[r²SCAN] FePt2 (No. 139): Fe spin moment magnitude (with SOC) = 3.33 μ_B, Pt spin moment magnitude (with SOC) = 0.32 μ_B, total spin magnetic moment with spin-orbit coupling = 3.85 μB per formula unit
[r2SCAN+rVV10] K3Na2SnBi3 (No. 73): avg. Bader vol. (K) = 25.6 Å3, avg. Bader vol. (Na) = 10.8 Å3, avg. Bader vol. (Sn) = 33.1 Å3, avg. Bader vol. (Bi) = 63.6 Å3